LiTlSrCl4 (P21/m, #11) was studied in r2SCAN+rVV10, where its Vzz(Sr) equals 4.45 ×10²¹ V/m², its EFG asymmetry (Sr) equals 0.60, its size of the Sr NMR quadrupolar coupling CQ equals 32.8 MHz and its maximum strontium nuclear quadrupole resonance (NQR) frequency equals 5.31 MHz.
Ti2RuIr (P4/mmm, #123) was studied in r2SCAN, where its 3d-projected local density of states at the Fermi level per eV per titanium atom equals 0.77, its 4d-projected local density of states at the Fermi level per eV per ruthenium atom equals 0.26 and its 5d-projected local density of states at the Fermi level per eV per iridium atom equals 0.84.
Within r2SCAN shifted to the HSE06 gap, CaTi2O5 (C2) is found to have a static index of refraction (electronic only) of 2.14, an optical dielectric constant of 4.57, a refractive index at 589 nm of 2.21, a long-wavelength birefringence of 0.072, a birefringence at 589 nm of 0.090 and an Abbe number of 24.
Within r2SCAN+rVV10, C4H5N3S (P21/c, #14) is found to have a mean C Bader volume of 9.3 Å³, a mean H Bader volume of 5.8 Å³, a mean N Bader volume of 14.5 Å³ and a mean S Bader volume of 26.7 Å³.
Li2PbGeS4 (I-42m, #121) was studied in r2SCAN, where its number of electrons in occupied 6s states per Pb atom equals 1.9, its occupied Pb 6s band center relative to the valence band maximum equals -6.83 eV, its number of electrons in occupied 6p states per Pb atom equals 1.4, its number of electrons in occupied 4s states per Ge atom equals 1.2, its occupied Ge 4s band center relative to the valence band maximum equals -9.77 eV and its number of electrons in occupied 4p states per Ge atom equals 2.2.
ThFe2Al10 (Cmcm, #63) was studied in r2SCAN, where its unsigned on-site spin magnetic moment (Fe, w/ SOC) equals 1.01 μ_B.
Within r2SCAN+U, ReO3-type FeF3 (Pm-3m, #221) is found to have an E_form of -2.63 eV per atom. Measurements on FeF3 (trigonal, R-3c) find a formation enthalpy of -2.7 eV/atom.
NbRu3P2 (Pmc21, #26) was studied in r2SCAN, where its reflectivity (450 nm) equals 53 %, its reflectivity (550 nm) equals 56 %, its reflectivity (633 nm) equals 57 % and its reflectivity (650 nm) equals 56 %.
Within r2SCAN, La2TiAu3Ge4 (P-4m2) is found to have an E_form of -0.67 eV per atom.
Within r2SCAN+rVV10 shifted to the HSE06 gap, CsRbIn2Cl4 (P2/m) is found to have a static index of refraction (electronic only) of 1.85, an optical dielectric constant of 3.43, a refractive index at 589 nm of 1.91, a long-wavelength birefringence of 0.008, a birefringence at 589 nm of 0.004 and an Abbe number of 18.
LaAu10Zn2 (Fmmm, #69) was studied in r2SCAN, where its reflectivity (450 nm) equals 51 %, its reflectivity (550 nm) equals 70 %, its reflectivity (633 nm) equals 73 % and its reflectivity (650 nm) equals 74 %.
Ba2Au4Ga3Al (P-4m2, #115) was studied in r2SCAN, where its Vzz(Ba) equals 1.29 ×10²¹ V/m², its EFG asymmetry (Ba) equals 0.62, its size of the Ba NMR quadrupolar coupling CQ equals 7.35 MHz, its maximum barium nuclear quadrupole resonance (NQR) frequency equals 3.91 MHz, its Vzz(Al) equals -0.83 ×10²¹ V/m² and its EFG asymmetry (Al) equals 0.00.
CaYMg (P4/nmm, #129) was studied in r2SCAN, where its logarithmic derivative of the magnetic moment with respect to volume equals 2.60 and its bulk modulus (K) equals 27.6 GPa.
Within r2SCAN+rVV10, InTiPSe5 (C2/m) is found to have an electron density-of-states effective mass of 3.8 mₑ, an effective density of states for electrons at room temperature of 1.9e+20 cm^-3, a spacing of the two lowest CBs of 0.33 eV, a mh* of 0.74 mₑ, a hole DOS mass mdh of 1.5 mₑ and an effective density of states in the valence band at room temperature of 4.5e+19 cm^-3.
Within r2SCAN, PuZrAs2 (R-3m, #166) is found to have an unsigned on-site spin magnetic moment (Pu, w/ SOC) of 4.67 μ_B.
Within r2SCAN, Y5In2Ga (Pbam) is found to have a nearest-neighbour Y–Ga distance of 2.98 angstrom and a nearest-neighbour Y–In distance of 3.16 angstrom.
Within r2SCAN, Cs2PbO3 (Cmcm, #63) is found to have an electron effective mass of 0.54 mₑ.
Within HSE06, Bi2SnSe4 (R-3m, #166) is found to have a calculated smallest valence-to-conduction band separation at the same k-point of 0.74 eV, a calculated energy gap including spin-orbit interaction of 0.19 eV and a calculated smallest same-k valence-to-conduction gap with SOC of 0.19 eV.
Mg5Zn2Ga5 (C2/m, #12) was studied in r2SCAN, where its Drude plasma frequency equals 6.52 eV, its √⟨v_F²⟩ equals 9.42 ×10⁵ m/s, its product of resistivity and mean free path equals 11.7 ×10⁻¹⁶ Ω m², its minimum unscreened plasma frequency equals 6.31 eV, its maximum Drude plasma frequency equals 6.83 eV and its product of bulk resistivity and mean free path (ρ0λ) along the optimal axis equals 10.8 ×10⁻¹⁶ Ω m².
DyPd2Si2 (I4/mmm, #139) was studied in r2SCAN, where its Vzz(Pd) equals 1.12 ×10²¹ V/m², its EFG asymmetry (Pd) equals 0.00, its size of the Pd NMR quadrupolar coupling CQ equals 17.9 MHz, its maximum palladium nuclear quadrupole resonance (NQR) frequency equals 5.38 MHz, its Vzz(Si) equals 0.62 ×10²¹ V/m² and its EFG asymmetry (Si) equals 0.00.
Within r2SCAN, YPd2Al4 (Pnma, #62) is found to have a DOS at the Fermi level of 0.35 per eV per atom.
Within r2SCAN, MoPd4Pt5 (P4/mmm, #123) is found to have a mean interband ε″ (800–2500 nm) of 71.
MnAlTeO6 (C2/c, #15) was studied in r2SCAN+U, where its bulk/shear modulus ratio equals 2.00, its vl equals 7.09 km s⁻¹, its transverse sound velocity equals 3.89 km s⁻¹, its average sound velocity equals 4.33 km s⁻¹, its Debye temperature TD equals 593 K and its minimum lattice thermal conductivity equals 1.7 W/(m·K).
Within r2SCAN + spin-orbit coupling, Sc2Te3 (P-1, #2) is found to have a hole-band spin splitting of 0.00 meV, a valence-band spin-splitting coefficient α of 0.00 eV Å, a spin splitting of the conduction band of 0.00 meV and a spin-splitting coefficient αCB of 0.00 eV Å.
Within r2SCAN, LaNiCuZn (R3m, #160) is found to have a number of electrons in occupied 5d states per La atom of 2.5, a lanthanum 5d band centre (filled states only, Fermi level at zero) of -2.34 eV, a number of electrons in occupied 4f states per La atom of 0.2, a lanthanum 4f band centre (filled states only, Fermi level at zero) of -1.87 eV, a number of electrons in occupied 3d states per Ni atom of 9.0 and a nickel 3d band centre (filled states only, Fermi level at zero) of -1.77 eV.
Within r2SCAN+rVV10, KAg3Br6 (Cmmm, #65) is found to have a number of electrons in occupied 3p states per K atom of 6.0, a potassium 3p band centre (filled states only, Fermi level at zero) of -12.82 eV, a number of electrons in occupied 4d states per Ag atom of 9.7, a silver 4d band centre (filled states only, Fermi level at zero) of -3.41 eV, a number of electrons in occupied 4p states per Br atom of 5.5 and a bromine 4p band centre (filled states only, Fermi level at zero) of -2.42 eV.
ZrV2Al4 (I4/mmm) was studied in r2SCAN, where its average Bader charge of Zr equals 1.22 e, its average Bader charge of V equals 0.31 e and its average Bader charge of Al equals -0.46 e.
Within r2SCAN+U+rVV10, TlSr2MnCl8 (P2/m, #10) is found to have a magnetic moment per atom of 0.00 μB/atom.
Within r2SCAN+rVV10, SnV4Te8 (F-43m) is found to have an average Bader charge of Sn of 0.71 e, an average Bader charge of V of 1.15 e and an average Bader charge of Te of -0.66 e.
Within r2SCAN, Hf6Sn2B (P-62m, #189) is found to have a Re εr at 633 nm wavelength of 2.1 and an Im(ε) at 633 nm of 24.
Within r2SCAN, MoCu5 (P4/mmm, #123) is found to have an average volume per atom of 12.2 Å³/atom.
Within r2SCAN, TiCrMnIr (F-43m, #216) is found to have an elastic tensor component C11 of 269 GPa, an elastic tensor component C12 of 117 GPa and an elastic tensor component C44 of 123 GPa.